Simulation summary

Lu2MoO6 (space group C2/c) | r2SCAN meta-GGA | volumetric mass density 8.21 g/cc | energy relative to the most stable decomposition products -31 meV/atom | cohesive energy Ec 6.65 eV atom⁻¹
La2CuSiAs (space group P6_3/mmc, hexagonal) | r2SCAN meta-GGA | volumetric mass density 5.97 g/cc | energy relative to the most stable decomposition products 8 meV/atom | cohesive energy Ec 4.99 eV atom⁻¹ | density of states at the Fermi level 0.30 per eV per atom
Mo3GeB4 (space group P-6m2, hexagonal) | r2SCAN meta-GGA | volumetric mass density 7.99 g/cc | energy relative to the most stable decomposition products 116 meV/atom | density of states at the Fermi level 0.40 per eV per atom
Nb6InSb (space group Pm-3, cubic) | r2SCAN meta-GGA | volumetric mass density 8.87 g/cc | energy relative to the most stable decomposition products 21 meV/atom | cohesive energy Ec 5.65 eV atom⁻¹ | density of states at the Fermi level 1.23 per eV per atom
CaIn2O (space group P4/nmm, tetragonal), no spin | r2SCAN meta-GGA | volumetric mass density 5.83 g/cc | cohesive energy Ec 3.97 eV atom⁻¹ | density of states at the Fermi level 0.225 per eV per atom
tungsten trioxide (WO3) (space group P31m, trigonal), no spin | r2SCAN meta-GGA | volumetric mass density 6.36 g/cc | cohesive energy Ec 6.42 eV atom⁻¹; vs measured: WO3 (P21/c): density = 7.16 g/cm³ (crystalline, approximate), cohesive energy = 2439.8 kJ/mol (atomisation enthalpy at 298 K)
MnPtRh2O6 (space group R3, rhombohedral) | r2SCAN+U | volumetric mass density 8.37 g/cc | energy relative to the most stable decomposition products 102 meV/atom
RbBaYWO6 (space group F-43m, cubic) | r2SCAN meta-GGA | volumetric mass density 6.69 g/cc | energy relative to the most stable decomposition products 11 meV/atom | cohesive energy Ec 6.17 eV atom⁻¹